Formula	Space group	Theory	Result	measured
monoclinic AgGeSbSe3	#9	r²SCAN	D_calc 5.62 g/cm³; atomisation energy per atom 3.02 eV atom⁻¹	-
Cs2GeSbOS3I	P21	r2SCAN+rVV10	D_calc 4.11 g/cm³; atomisation energy per atom 3.58 eV atom⁻¹	-
LiLaGaNbN4	P31	r²SCAN	D_calc 5.48 g/cm³; ΔE vs. competing phases 41 meV atom⁻¹; atomisation energy per atom 5.36 eV atom⁻¹	-
MgBeGeSiN4	Pc	r²SCAN	D_calc 3.98 g/cm³; ΔE vs. competing phases 35 meV atom⁻¹; atomisation energy per atom 5.18 eV atom⁻¹	-
trigonal Li2LaScHg2Sb4	#164	r²SCAN	D_calc 6.75 g/cm³; ΔE vs. competing phases 46 meV atom⁻¹; atomisation energy per atom 2.93 eV atom⁻¹	-
BeGeN2	Pmc21	r²SCAN	D_calc 4.96 g/cm³; ΔE vs. competing phases -164 meV atom⁻¹; atomisation energy per atom 5.08 eV atom⁻¹	-
tetragonal strontium titanium tantalum oxide Sr2TiTaO6	#87	r2SCAN+D3	D_calc 6.69 g/cm³; ΔE vs. competing phases -2 meV atom⁻¹; electronic DOS g(E_F) 0.23 per eV per atom	-
tetragonal Sc2Pt2GeTe	#122	r²SCAN	D_calc 9.16 g/cm³; ΔE vs. competing phases 39 meV atom⁻¹; atomisation energy per atom 5.45 eV atom⁻¹	-
cubic Ca-Au compound CaAu2	#227	r²SCAN	D_calc 11.32 g/cm³; atomisation energy per atom 3.60 eV atom⁻¹; electronic DOS g(E_F) 0.485 per eV per atom	-
trigonal CaLaSiI3	#164	r²SCAN	D_calc 4.44 g/cm³; ΔE vs. competing phases 12 meV atom⁻¹; atomisation energy per atom 3.97 eV atom⁻¹; electronic DOS g(E_F) 0.17 per eV per atom	-
hexagonal KLiBa2Ir2O9	#194	r²SCAN	D_calc 6.64 g/cm³; atomisation energy per atom 4.79 eV atom⁻¹	-
ScTi2Ge2N6	R-3m	PBEsol	D_calc 5.11 g/cm³; ΔE vs. competing phases 42 meV atom⁻¹; electronic DOS g(E_F) 0.17 per eV per atom	-
Cs2CaO2	Pna21	r²SCAN	D_calc 4.43 g/cm³; ΔE vs. competing phases 120 meV atom⁻¹; atomisation energy per atom 3.66 eV atom⁻¹	-
Nb2N3	Pnma	r²SCAN	D_calc 7.57 g/cm³; ΔE vs. competing phases 12 meV atom⁻¹; atomisation energy per atom 6.56 eV atom⁻¹; electronic DOS g(E_F) 0.24 per eV per atom	-
tetragonal BC2P	#122	r²SCAN	D_calc 3.39 g/cm³; ΔE vs. competing phases 131 meV atom⁻¹; atomisation energy per atom 6.31 eV atom⁻¹	-
tetragonal LiAlSiS4	#82	r2SCAN+rVV10	D_calc 2.22 g/cm³; ΔE vs. competing phases 12 meV atom⁻¹; atomisation energy per atom 4.36 eV atom⁻¹	-
monoclinic copper(I) vanadate	#8	r2SCAN+U	D_calc 5.51 g/cm³; ΔE vs. competing phases 3 meV atom⁻¹	-
monoclinic Cu2HgGeSeS3	#8	r²SCAN	D_calc 5.78 g/cm³; ΔE vs. competing phases 25 meV atom⁻¹; atomisation energy per atom 3.29 eV atom⁻¹	-
tetragonal lithium calcium lanthanum telluride Li12Ca2La2Te3	#129	r²SCAN	D_calc 2.75 g/cm³; ΔE vs. competing phases 27 meV atom⁻¹; atomisation energy per atom 2.56 eV atom⁻¹; electronic DOS g(E_F) 0.43 per eV per atom	-
cubic iron scandium oxide FeSc3O6	#206	r2SCAN+U	D_calc 4.12 g/cm³	-
Fe2Se3S	P21	r2SCAN+rVV10	D_calc 6.96 g/cm³; ΔE vs. competing phases 44 meV atom⁻¹; atomisation energy per atom 3.86 eV atom⁻¹	-
tetragonal strontium manganese germanide Sr8MnGe	#129	r²SCAN	D_calc 2.91 g/cm³; atomisation energy per atom 2.32 eV atom⁻¹; electronic DOS g(E_F) 0.44 per eV per atom	-
hexagonal hafnium zirconium boride HfZrB4	#191	r²SCAN	D_calc 8.58 g/cm³; ΔE vs. competing phases -1 meV atom⁻¹; atomisation energy per atom 7.21 eV atom⁻¹; electronic DOS g(E_F) 0.09 per eV per atom	-
orthorhombic scandium magnesium silicide ScMg3Si4	#25	r²SCAN	D_calc 2.61 g/cm³; ΔE vs. competing phases 105 meV atom⁻¹; atomisation energy per atom 3.71 eV atom⁻¹; electronic DOS g(E_F) 0.37 per eV per atom	-
CrVO4-type indium vanadate	-	r2SCAN+rVV10	D_calc 4.77 g/cm³; ΔE vs. competing phases -57 meV atom⁻¹; atomisation energy per atom 5.48 eV atom⁻¹	InVO4 (phase not stated): density = 4.61 g/cm³ (crystalline phase)
hexagonal Zn4SeS3	#186	r²SCAN	D_calc 4.45 g/cm³; ΔE vs. competing phases 8 meV atom⁻¹; atomisation energy per atom 3.10 eV atom⁻¹	-
trigonal HgB2S2	#164	r²SCAN	D_calc 5.65 g/cm³; ΔE vs. competing phases 41 meV atom⁻¹; atomisation energy per atom 4.07 eV atom⁻¹; electronic DOS g(E_F) 0.02 per eV per atom	-
orthorhombic Mn-Ru-Sn compound MnRuSn	#62	r²SCAN	D_calc 9.28 g/cm³; ΔE vs. competing phases 53 meV atom⁻¹; atomisation energy per atom 4.38 eV atom⁻¹; electronic DOS g(E_F) 0.53 per eV per atom	-
tetragonal magnesium copper antimonide MgCuSb	#120	r²SCAN	D_calc 5.90 g/cm³; ΔE vs. competing phases 59 meV atom⁻¹; atomisation energy per atom 3.00 eV atom⁻¹	-
CsTlAg2Mn6Te8	Pmc21	r2SCAN+rVV10	D_calc 5.35 g/cm³; ΔE vs. competing phases 14 meV atom⁻¹; atomisation energy per atom 3.36 eV atom⁻¹	-
orthorhombic magnesium zirconium nitride MgZr2N3	#71	r²SCAN	D_calc 5.94 g/cm³; atomisation energy per atom 6.30 eV atom⁻¹; electronic DOS g(E_F) 0.197 per eV per atom	-
monoclinic KNa3Ba4Mg4Ga4Se16	#5	r²SCAN	D_calc 4.28 g/cm³; ΔE vs. competing phases 36 meV atom⁻¹; atomisation energy per atom 3.69 eV atom⁻¹	-